Computed values

monoclinic BPH3F5 (Cm, #8)
functional: r²SCAN+D4
ρ: 2.18 g cm⁻³
decomposition energy (negative if stable): -35 meV atom⁻¹

trigonal Cs4Fe4O9 (P-3, #147)
functional: r²SCAN+rVV10
ρ: 4.29 g cm⁻³
atomisation energy per atom: 4.55 eV/atom